Calculated properties

α-quartz SiO2 in P3221, C on O's site next to interstitial K, charge 0, spin 1/2, about C1 symmetry, nucleus: Si with 3 O at 1.61 to 1.65 Å and 1 C at 1.84 Å, part of the defect, 1.84 Å from the atom with the most spin | DD-PBE0 on HSE06 geometries | net spin within the atom's Voronoi cell: 0.021 electrons
carbon-bridged OSG (SiCOH) with bridging CH₂:O = 1:3 (model Si₃₂C₁₆O₄₈H₃₂), reaction Si-C + HBr → Si-Br + H-C of one molecule with one Si-C bond, at one 1.85 Å bond picked as typical, with the attacked Si bonded to 2 O and 2 C, and the leaving C to 2 H and 2 Si at angles of 110°, 110° and 111° to the bond | r2SCAN+rVV10 (remark: barely checked against measurements; the glass is a bond-switching model; probably about 0.2 eV too low, to judge by coupled cluster on molecules) | transition state energy ETS (referenced to the free gas and pristine glass): 1.36 eV | activation barrier ΔE‡ referenced to the molecule's most stable precursor state at the bond: 1.91 eV
adsorbate-free Rh(111), band of the symmetric Rh-F stretch of F bonded to three Rh (one mode per cell) at the reacting site after the step MoF6 → MoF5* + F*, 1.0 nm² cell | DFT-PBEsol (remark: not checked against measurements; the product may have lower forms) | surface-normal component of the infrared intensity per cell: 5.0 km/mol
HfZrO4 in Pc, Si on Hf's site, net spin 0 μB at charge 0 and 1 μB at charge -1, in a metastable form at charge 0 | r2SCAN + one-dimensional multiphonon theory with HSE06 coupling (remark: from an extrapolated curve; such values missed their lab check badly, and real capture can be far faster) | direct multiphonon-emission cross section for conduction-band electron capture at 300 K, q = 0: 8.3e-20 cm²
cubic BN, Br at the N position (Br_N), in the growth that favours it most, with chemical potentials relative to the elements of -1.08 eV for Br and -2.63 eV for N | r2SCAN with HSE06 band edges (remark: not converged with the cell's size; an unsure finite-size correction; not checked against measurements) | ΔEf(q = +2) with the Fermi energy at the VBM: 5.11 eV | defect formation energy E^f for a mid-gap Fermi level: 10.90 eV
PdSi in Pnma, MnP-type structure, axes b < a < c, in shear on (001) along [010], other stresses relaxed | DFT-PBEsol (remark: the structure may change to another form before the highest stress; past the first instability in r2SCAN) | true shear stress at a shear strain of 17.5%: 7.18 GPa | true shear stress at a shear strain of 19.2%: 7.28 GPa | true shear stress at a shear strain of 21%: 7.63 GPa | true shear stress at a shear strain of 24.5%: 8.51 GPa | true shear stress at a shear strain of 26.2%: 8.78 GPa | true shear stress at a shear strain of 28%: 8.71 GPa
non-crystalline In-Ga oxide of metal composition In:Ga = 1:5, Ga atom (bonded to 4 O; to 5 O without the defect; 3.88 Å from the defect) at an O vacancy (charge 0; the missing O was bonded to 1 In and 2 Ga; nearest metals Ga at 1.3 Å, Ga at 1.4 Å, In at 2.6 Å, Ga at 3.3 Å and In at 3.7 Å) | DFT-r2SCAN (remark: such values missed their lab check; a learned potential made the glass; the sign means little, as η is near 1) | NQCC C_Q for Ga-71: -14.9 MHz | quadrupole asymmetry parameter η: 0.93
gaseous Ga(GeH2F)F2 | ωB97X-D3(BJ) | μ_tot: 3.05 D